MgTiPd₂ [Fm3̄m] / PBEsol+DMFT / calculated E_g: 0.00 eV
Zn4S2SeTe [Amm2] / MS-PBEl / atomic volume: 23.0 Å³/atom
MgZnPoTe [Cc] / PET-MAD-S 1.6 (machine-learned potential) (remark: without LO-TO splitting) / highest Γ-point phonon frequency: 255 cm^-1
VNi [Cmmm] / PBEsol / min. optical phonon freq. at Γ (imag. as negative): -52.84 cm^-1
PtNi₄ [I4/m], -3% strain applied along the [110] axis / N12 / density of states N(E) averaged over approximately E_F ± 0.2 eV: 1.512 states/eV per atom / spin polarisation in the vicinity of the Fermi level: -73.87 % / highest spin magnetic moment among all atomic sites: 0.605 μ_B
TaNb5 [Cmmm] / TPSS / density of states N(E) averaged over approximately E_F ± 0.2 eV: 1.479 states/eV per atom
CsNaPdH2 [I4mm] / PET-MAD-S 1.6 (machine-learned potential) / atomic volume: 22.3 Å³/atom
InGa5AlSb7 [R3m] / HISS / calculated smallest direct gap: 0.915 eV
K2MnI5Br [I4mm], on the lattice of Rb2MnI5Br / HSE06 / calculated E_g: 0.00 eV
TiPdNiGa [F4̄3m], using the TiPdNiAl cell parameters / HSE06 / calculated E_g: 0.00 eV
Ga₂Al₂TeSe₅ [Cm] / HSE06+D3(BJ) / formation energy per atom: -0.75 eV per atom
V₄SiSnC₂ [P6̄m2] / r2SCAN / atomic volume: 12.3 Å³/atom
Au₂AgIn [I4/mmm] / r2SCAN / atomic volume: 18.4 Å³/atom
Rb₂TlAsO₄ [Imm2] / r2SCAN (remark: doubtful) / m_e*: 0.74 m0
ScRhIn₅ [P4/mmm] / PBEsol / min. optical phonon freq. at Γ (imag. as negative): 76.49 cm^-1 / ρ_ph(300 K) in the ab plane: 13.57 μΩ-cm / phonon-induced electrical resistivity in the c direction at room temperature: 20.42 μΩ-cm / electron-phonon mass enhancement parameter λ: 0.281 / 300 K electron mean free path: 11.51 nm
Mg2LaInSi [I4mm] / r2SCAN / formation energy per atom: -0.45 eV per atom